DFT results

- C₁₀H₁₂P₂O₄ in P-1, no. 2, at 1 GPa: SevenNet-0+D3(BJ) (machine-learned potential) volume 9.4 Å³ per atom
- Ba2SiO4 in P21/m, -1.2% biaxial strain in the (100) plane: r²SCAN (remark: doubtful: two programs disagree under PBEsol) hole mass (harmonic mean over directions) 6.117 m_e
- MnB₂GeO₆ in R-3, no. 148, ferromagnetic: r²SCAN electron effective mass 0.64 electron masses
- Zr2AgAuHg4 in Amm2: r²SCAN density of states within about 0.2 eV of the Fermi level 0.538 states/eV per atom
- TlInSn₂Bi₂ in Pc, no. 7: PET-OMat-S (machine-learned potential) volume 30.3 Å³ per atom
- Zr2Hf2Ge3 in C2/m: r²SCAN density of states within about 0.2 eV of the Fermi level 0.460 states/eV per atom
- Li₄TiV₃O₈ in P-1, no. 2: PBE+U magnetic moment 0.19 μB per atom
- YScAu₂Si₂ in P3m1, no. 156, at 8 GPa: r²SCAN volume 17.9 Å³ per atom